1. rhombohedral NdAlO3: DFT-r2SCAN (remark: 4f levels left out) calculated energy gap 4.8 eV
2. HfZrGe2O8 (I-4m2): DFT-r2SCAN calculated energy gap 5.1 eV
3. Ba2PrSbO6 (R-3, no. 148): DFT-r2SCAN (remark: 4f levels left out) calculated energy gap 4.8 eV
4. Sr3RuO6 (P1, no. 1): DFT-r2SCAN calculated energy gap 0.0 eV
5. CsTa(PO4)2 (C2/m, no. 12): DFT-r2SCAN calculated energy gap 4.0 eV
6. MnB4 (Pnnm, no. 58): DFT-r2SCAN calculated energy gap 0.0 eV
7. Cu2HgSnSeS3 (Cm): DFT-r2SCAN calculated energy gap 0.0 eV
8. Gd2Ti4O11 (C2/c, no. 15): DFT-r2SCAN calculated energy gap 3.6 eV
9. Ga4VO8 (C2/m, no. 12): r2SCAN+U calculated energy gap 1.5 eV
10. BaSrAg2Se2F2 (P4mm, no. 99): DFT-r2SCAN calculated energy gap 1.6 eV